First-principles data

1. zinc-blende GaAs in F-43m, Ga on As's site, charge +1, spin 3/2, about Td symmetry, nucleus: As with 4 Ga at 2.45 Å, 8.03 Å from the atom with the most spin, mean of 12 alike: DD-PBE0 on HSE06 geometries (remark: the ground state is unsure; the isotropic part lacks core polarization) isotropic ⁷⁵As hyperfine coupling a 4.76 MHz, axial ⁷⁵As hyperfine coupling b (A∥ = a + 2b) 2.16 MHz